Computed values

Cu1 Rb1 S1 (space group #63) by r²SCAN+D4 (remark: without LO-TO splitting) => maximum zone-center phonon frequency (no LO-TO splitting) 421 1/cm
B3 P2 Sb1 (space group #115) by PET-MAD-S 1.6 (machine-learned potential) => lowest q = 0 optical phonon frequency ν_opt (minus sign if imaginary) 106.2 1/cm